1. AlNi (Pm-3m, #221), Hf randomly substituted for Al, 6% of Al sites, equivalent to 2.8 per 100 total lattice sites: LDA on PBEsol geometries DOS at EF 0.38 states/(eV atom)
2. Si2Ti (Fddd, #70), Ar randomly substituted for Si, 9% of Si sites, equivalent to 6.2 per 100 total lattice sites: r2SCAN on PBEsol geometries (remark: many defects may have changed form on relaxing) DOS at EF 0.40 states/(eV atom)
3. ZrSi2 (Cmcm), free-standing 2.48 nm thick (010) film, 16 atomic layers, both faces Si-terminated and cut 2.14 Å above the next Zr layer: PBEsol on rescaled r2SCAN geometries DOS at EF 0.379 states/(eV atom)
4. AlRh (Pm-3m, #221), Si randomly substituted for Al, 6% of Al sites, equivalent to 2.8 per 100 total lattice sites: r2SCAN on PBEsol geometries DOS at EF 0.29 states/(eV atom)